Simulation summary

[HSE06 on r²SCAN+rVV10 geometries] monoclinic (P21/c) ZrO2 with Te on 12.5% of the cation sites, stress-free, one quasi-random Zr28Te4O64 cell (remark: not checked against measurements): highest filled level relative to the polar Pca21 phase's (aligned at the anions) = 0.11 eV, lowest empty level relative to the polar Pca21 phase's (aligned at the anions) = -0.18 eV
[rev-vdW-DF2//r²SCAN+rVV10] LaF3 surface with (0001) orientation, reaction La* + 3 F* + HBr(g) → La vacancy + LaF2Br(g) + HF(g) at a top La atom (originally bonded to 9 F), lateral cell area of 1.33 nm² (remark: r2SCAN+rVV10 missed its lab check on which materials etch): overall reaction energy per atom removed = 5.33 eV
[rev-vdW-DF2] reaction Ir(Me-amd)(CO)2* + H* → Ir(CO)2* + HMe-amd* on Ir(111), HMe-amd: N,N'-dimethylacetamidine, Me-amd: N,N'-dimethylacetamidinate (remark: this method missed its lab check; DFT didn't follow the whole path): activation barrier from the separately adsorbed reactants = 1.06 eV
[r²SCAN ΔSCF on r²SCAN+rVV10 geometries] bare, unpassivated (100) TiN, F atom (bonded to C; one of 4 alike) of intact adsorbed hexafluorobutadiene, surface coverage 0.86 nm⁻² (remark: its lab check passed, but had no case like this; partly dissociated, with a bond stretched by over 18%; at best metastable, as a reacted form is lower): core-level F 1s binding energy (from the Fermi level, calibrated to one measured line) = 686.89 eV
[HSE06 (partly with r²SCAN force constants) + T-matrix and Boltzmann transport] AlAs, Se_As, charge state +1, free-carrier scattering neglected, defect concentration 1 × 10²⁰ cm⁻³ (remark: the same calculation in r2SCAN missed its lab check on dopants that give free carriers; the defect's scattering is probably a little low; the change in the bonds probably reaches beyond the atoms calculated): reduction of the lattice thermal conductivity at 300 K = 12 %, added thermal resistivity at 300 K = 1.4 m K/kW
[r²SCAN+rVV10] Co(0001) with 1.2 Br/nm² on the terrace, etch step *CoBr + *Br → CoBr2(g) (the Co is an adatom, and takes Br from the terrace), lateral cell area of 0.84 nm² (remark: not checked against measurements; a higher saddle may lie on the way; the open-shell product is less sure; the saddle may be that of another motion): overall barrier (largest rise from any state to a later one, desorption included) = 3.49 eV
[PBEsol] GaInO4Zn [P2/m], Ag_i, ordered cations, minimum-energy point on the diffusion path (remark: a rival form or path lies close; not checked against measurements): relaxation volume (charge +1, Fermi level at the valence band top) = 22.1 Å³, relaxation volume (charge +1, Fermi level at the conduction band bottom) = 25.5 Å³
[r²SCAN on r²SCAN+rVV10 geometries] Ru(0001), with a quarter layer of O in hcp hollows (2×2), surface Ru atom (bonded to 9 Ru, and to N of the adsorbate; 1.2 Å below the adsorbate-free surface's top heavy atom) beside reacted NF3 (split into FN (on Ru) and 2 × F (on Ru)), coverage 0.99 per nm² (remark: other products may be lower): Bader charge of Ru (ground state) = 0.22 e, Bader charge of Ru (with the core hole, counting its charge) = -0.10 e
[HSE06-D3(BJ) on r²SCAN+rVV10 geometries] parallel bilayer of InSe in AbbA AbbA stacking, 4 GPa out-of-plane compression, bottom-to-top site notation, anions capitalized (remark: not checked against measurements; sensitive to the layer spacing, which this method didn't relax): energy (enthalpy) relative to AbbA BccB stacking = 397.49 meV per unit cell
[r²SCAN] Al_Ru at the Σ7 (321)[-111] STGB in CsCl-type RuAl, solute coverage 3.0 atoms/nm²: shortest Al-Al distance = 2.56 Å, shortest Al-Ru distance = 2.59 Å, Bader charge of the Al solute = 1.28 e, expansion normal to the boundary, relative to the clean one = 0.06 Å
[PBEsol on r²SCAN+rVV10 geometries] anatase TiO2 co-doped with 2 Sc substituting for Ti and 2 interstitial Li per 8 formula units, most stable configuration found, cell and ions fully relaxed, P-1 symmetry, ideal anatase axes (a ≤ b) (remark: not checked against measurements; functionals give different space groups): mean Born effective charge of O along a = -2.95 e, mean Born effective charge of O along b = -2.89 e, mean Born effective charge of O along c = -2.61 e, mean Born effective charge of Li along a = 0.90 e, mean Born effective charge of Li along b = 0.86 e, mean Born effective charge of Li along c = 0.92 e
[LAK on r²SCAN geometries] non-crystalline In–Ga–Zn oxide with [In]:[Ga]:[Zn] = 4:1:1, In atom (bonded to 5 O at 2.10 to 2.23 Å), melt-quench model no. 3, without defects (remark: such values missed their lab check, which had only other elements; a learned potential made the glass): quadrupole coupling C_Q of ¹¹⁵In = 289 MHz
[ωB97M-V/SMD//B3LYP-D4] intermediate in the aqueous oxidation of the Si-H bond of SiH(SiH3)2-H (a cluster model of silicon) by HO2⁻, 3 further explicit waters, etchant at 1 mol/L, multistep oxidation; at this point: adduct: Si-H Wiberg bond order (bond to the leaving group) = 0.77, intrinsic atomic orbital charge on the central Si = 0.36 e, intrinsic atomic orbital charge on the leaving H = -0.26 e, Si-O Wiberg bond order (new bond) = 0.30
[LAK on r²SCAN geometries] non-crystalline In–Ga–Zn oxide with [In]:[Ga]:[Zn] = 2:2:1, In atom (neighbours O at 2.13, 2.13, 2.14 and 2.22 Å; H at 1.75 Å; nearest metal In at 3.31 Å; 1.75 Å from the defect) at interstitial H (charge -1; as H on metal; nearest metals In at 1.8 Å, Ga at 2.7 Å, In at 2.9 Å, Ga at 3.3 Å and Ga at 3.7 Å) (remark: such values missed their lab check, which had only other elements; a learned potential made the glass; usually not the lowest form at this charge; includes a lasting rearrangement of the glass): quadrupole coupling C_Q of ¹¹⁵In = -296 MHz, field-gradient asymmetry η = 0.69
[r²SCAN] 4H-CSi, N_C–Cl_C complex, 4H host, C1-symmetric defect of net charge 0 (remark: the structure may be metastable in r2SCAN): mean distance from N to 3 Si neighbours (for the defect's N) = 1.757 Å, net spin moment = 0 μB
[PBE0-D3(BJ)//ωB97X-D3(BJ)] reactant complex of the gas-phase ligand exchange Ru(Me-amd)2(CO)2 + Al(CH3)3 → Ru(Me-amd)(CH3)(CO)2 + Al(Me-amd)(CH3)2, singlet; Me-amd: N,N'-dimethylacetamidinate (remark: not checked against measurements): enthalpy at 298 K relative to the separated reactants = -95.5 kJ/mol